Simulation summary

transition-state theory on ωB97M-V//r²SCAN+rVV10 predicts that the reaction O-H* + HfCp(NMe2)3 → O-Hf(C5H5)(NMe2)2* + HNMe2 (HfCp(NMe2)3 = (cyclopentadienyl)tris(dimethylamido)hafnium) at a full inhibitor layer of hexanethiol (bound by HexSH + OH* → C6H13S* + H2O; 4.2 per nm²), less one molecule per cell, on amorphous HfO<sub>2</sub> with 6.7 OH per 100 Å² of surface (1.19 nm² supercell, gas pressure 10 Pa) (remark: not checked against measurements; a surface atom is drawn up, over an unknown barrier; an unconfirmed saddle; one patch of a glass that a learned potential made; with estimated vibrations) has a log10 of the surface reaction rate constant relative to the adsorbed state, k in s⁻¹, T = 250 °C of -10.6.

r2SCAN gives polar orthorhombic HfO<sub>2</sub> (space group 29) with cation-site Fe at 6.25% and compensating O vacancies on 1.56% of the O sublattice (cell and ions relaxed to zero stress, single Hf<sub>30</sub>Fe<sub>2</sub>O<sub>63</sub> SQS cell, single-domain state, 1 along the long axis, 3 along P measured from the fluorite phase) (remark: not checked against measurements) a piezoelectric strain coefficient d<sub>33</sub> of -2.0 pm/V, a piezoelectric strain coefficient d<sub>31</sub> of -6.5 pm/V, a piezoelectric strain coefficient d<sub>32</sub> of -2.1 pm/V, a piezoelectric strain coefficient d<sub>15</sub> of -5.2 pm/V, a piezoelectric strain coefficient d<sub>24</sub> of 6.4 pm/V and a d33,f piezo coefficient of a clamped thin film (c-axis direction) of -4.07 pm/V.

r²SCAN+rVV10 predicts that one Mo atom on free-standing monolayer h-BN with a Stone-Wales defect (where it lands from below) (remark: the atom heals the defect) has an atoms-in-molecules (AIM) charge on Mo of 0.52 e, a Hirshfeld moment on Mo of 0.00 μB, a net magnetic moment (spin) of 0 μB, a distance of closest approach between Mo and N atoms of 1.96 Å and a distance of closest approach between Mo and B atoms of 2.02 Å.

r²SCAN+rVV10 predicts that the etch step (*O)SiF3 + NH3(g) → *OH + SiF3(NH2)(g) (NH3 breaking the last Si-O back bond; once the site has reacted with 2 HF) on SiO<sub>2</sub> (amorphous, OH surface density 4.1/nm²) (reacting Si initially has nearest neighbors F at 1.56, 1.57 and 1.57 Å and O at 1.60 Å and loses its bond to the one at 1.60 Å, 1.45 nm² cell) (remark: this method missed its lab check on barriers; a higher saddle may lie on the way; one patch of a glass that a learned potential made; one site of one small amorphous model; the surface is metastable, as it has a lower form) has an E(TS) − E(adsorbed reactants) of 1.72 eV, a barrier height relative to the separated reactants of 0.76 eV and a transition-state energy relative to the adsorbed products of 0.73 eV.

LDA on r²SCAN+rVV10 geometries gives an isolated slab with 4 metal-atom layers built from bulk non-polar Pbcn ZrO<sub>2</sub> in the (100) orientation (pristine surface, indexed using lattice parameters 5.0, 5.6 and 5.2 Å) (remark: not checked against measurements; the Pbcn crystal isn't quite a minimum; the film left that phase as it relaxed, and what it became depends on the search) a surface excess energy per unit area relative to the parent crystal, averaged over both sides of 1.580 J/m2, a ΔE<sub>tot</sub> w.r.t. the bulk P21/c phase of 915.8 meV per cation and a vacuum-level difference ΔE<sub>vac</sub> between the two sides (absolute value) of 0.00 eV.

HSE06 gives extra O atom at an interstitial site near the amorphous HfO<sub>2</sub>/amorphous InGaZnO<sub>4</sub> interface (host a-InGaZnO<sub>4</sub>, depth from interface 1: 1.4 Å, bonded neighbors: 1 O at q = +2, 1 Ga and 3 Zn at q = -2) (remark: one site in one model; the glass itself may hold the carrier; includes a wider rearrangement of the stack; the defect moves or rebonds away from this site; this method missed its lab check; includes rebonding) a mass-weighted structural difference between the equilibrium geometries in charge states 0 and -2 of 11.9 amu^½ Å.

r²SCAN+rVV10 gives the 180° domain wall on the (10-10) plane in wurtzite Ga<sub>0.685</sub>Sc<sub>0.315</sub>N (IDB* zigzag wall, one random alloy configuration, 216-site supercell) an a<sub>single</sub>-domain of 3.293 Å and a cell length c (monodomain) of 5.188 Å.

HSE06 predicts that Zn-site Ru (Ru<sub>Zn</sub>) in zinc oxide (ZnO) (charge +3, spin 1/2, about Cs symmetry, nucleus: Zn with 3 O at 1.89 to 1.96 Å, 3.12 Å from the atom with the most spin) (remark: the isotropic part lacks core polarization) has a ⁶⁷Zn HFC tensor eigenvalue of least magnitude of 5.23 MHz, a principal component of A(⁶⁷Zn) with the second-largest absolute value of 5.90 MHz and a ⁶⁷Zn HFC tensor eigenvalue of greatest magnitude of 7.45 MHz.